Simulation summary

Calculations on YRbF4 (space group R-3m) with GGA-PBE (remark: doubtful) yield a hole effective mass (harmonic mean over directions) of 5.061 mₑ.
Calculations on CaMnBi2 (space group P4/nmm) (+3.6% biaxial strain in the (100) plane, other dimensions held) with GGA-PBEsol yield a magnetic moment of 0.00 Bohr magnetons per atom.